Computed values

We ran PBEsol on a Nb adatom on bare TiC(100) (adsorbed without reacting with the surface) (remark: the same calculation in r2SCAN+rVV10 missed its lab check; the program warned about an electronic state) and found that its Eb = E_slab + E_atom − E_slab+atom is 5.43 eV.

We ran PBEsol on a single Sb adatom on bare RuAl(110) (unreacted with the surface) (remark: the same calculation in r2SCAN+rVV10 missed its lab check) and found that its Eb = E_slab + E_atom − E_slab+atom is 4.60 eV.

When a single manganese atom on the (111) face of aluminum (adsorbed without reacting with the surface) is calculated with PBEsol (remark: the same calculation in r2SCAN+rVV10 missed its lab check), the Eb = E_slab + E_atom − E_slab+atom is 2.51 eV.

When a single In adatom on bare CoSi2(111), ending in a Si-Co-Si trilayer (adsorbed without reacting with the surface) is calculated with r²SCAN+rVV10 (remark: this method missed its lab check), the Eb = E_slab + E_atom − E_slab+atom is 3.47 eV.

When a single W adatom on bare hexagonal La2O3(0001) (adsorbed without reacting with the surface) is calculated with r²SCAN+rVV10 (remark: this method missed its lab check), the Eb = E_slab + E_atom − E_slab+atom is 2.17 eV.

When a Bi adatom on bare RuO2(110) (adsorbed without reacting with the surface) is calculated with RPBE (remark: the same calculation in r2SCAN+rVV10 missed its lab check; the slab's magnetism may be an artefact), the Eb = E_slab + E_atom − E_slab+atom is 1.70 eV.

We ran r²SCAN+rVV10 on a lone Nb atom on otherwise adsorbate-free θ-TaN(0001) with Ta as the outermost layer (adsorbed without reacting with the surface) (remark: this method missed its lab check; the program warned about an electronic state; the slab's magnetism may be an artefact) and found that its Eb = E_slab + E_atom − E_slab+atom is 6.14 eV.

When a single Bi adatom on bare ZrN(100) (unreacted with the surface) is calculated with RPBE (remark: the same calculation in r2SCAN+rVV10 missed its lab check), the Eb = E_slab + E_atom − E_slab+atom is 2.18 eV.

We ran PBEsol on Zn adatom (single) on α-cristobalite SiO2(101), F density 4.9 nm⁻² (adsorbed without reacting with the surface) (remark: the same calculation in r2SCAN+rVV10 missed its lab check) and found that its Eb = E_slab + E_atom − E_slab+atom is 0.03 eV.